DFT results

MoRu2(0 0 1) (Cmcm), slab: large; r2SCAN; ΔE_H2O* (r2SCAN): -0.68 eV; ΔE_NH3* (r2SCAN): -1.04 eV; H2O adsorption energy minus NH3 adsorption energy with the r2SCAN meta-GGA functional: 0.358 eV
Ru2Ge(2 1 0) (Pnma); r2SCAN; ΔE_H2O* (r2SCAN): -0.52 eV; ΔE_NH3* (r2SCAN): -0.99 eV; H2O adsorption energy minus NH3 adsorption energy with the r2SCAN meta-GGA functional: 0.461 eV
ZrCo5Si3 (P63/m), (10-10) surface; r2SCAN; ΔE_H2O* (r2SCAN): -0.99 eV; ΔE_NH3* (r2SCAN): -1.35 eV; H2O adsorption energy minus NH3 adsorption energy with the r2SCAN meta-GGA functional: 0.362 eV
Rh (Fm-3m), (111) surface; r2SCAN; ΔE_H2O* (r2SCAN): -0.47 eV; ΔE_NH3* (r2SCAN): -0.99 eV; H2O adsorption energy minus NH3 adsorption energy with the r2SCAN meta-GGA functional: 0.518 eV
Zr6Ni16Si7(1 1 0) (Fm-3m); r2SCAN; ΔE_H2O* (r2SCAN): -1.15 eV; ΔE_NH3* (r2SCAN): -1.38 eV; H2O adsorption energy minus NH3 adsorption energy with the r2SCAN meta-GGA functional: 0.236 eV
MnFe6Co5(0 1 0) (Cmmm); r2SCAN; ΔE_H2O* (r2SCAN): -0.50 eV; ΔE_NH3* (r2SCAN): -0.85 eV; H2O adsorption energy minus NH3 adsorption energy with the r2SCAN meta-GGA functional: 0.342 eV
MnCoP(2 1 0) (Pnma), slab: large; r2SCAN; ΔE_H2O* (r2SCAN): -0.41 eV
ZrWSi (Pnma); r2SCAN; ΔE_H2O* (r2SCAN): -0.93 eV; ΔE_NH3* (r2SCAN): -1.21 eV; H2O adsorption energy minus NH3 adsorption energy with the r2SCAN meta-GGA functional: 0.281 eV
L10 NiPt(1 0 1) (P4/mmm); r2SCAN; ΔE_H2O* (r2SCAN): -0.55 eV; ΔE_NH3* (r2SCAN): -0.92 eV; H2O adsorption energy minus NH3 adsorption energy with the r2SCAN meta-GGA functional: 0.365 eV
Mg4Ag5Cd (P4/mmm); r2SCAN; ΔE_H2O* (r2SCAN): -0.66 eV; ΔE_NH3* (r2SCAN): -0.86 eV; H2O adsorption energy minus NH3 adsorption energy with the r2SCAN meta-GGA functional: 0.199 eV
TbAgPb(10-12) (P63mc); r2SCAN; ΔE_H2O* (r2SCAN): -1.07 eV; ΔE_NH3* (r2SCAN): -1.27 eV; H2O adsorption energy minus NH3 adsorption energy with the r2SCAN meta-GGA functional: 0.195 eV
L11 PdAg(01-12); r2SCAN; ΔE_H2O* (r2SCAN): -0.33 eV; ΔE_NH3* (r2SCAN): -0.70 eV; H2O adsorption energy minus NH3 adsorption energy with the r2SCAN meta-GGA functional: 0.374 eV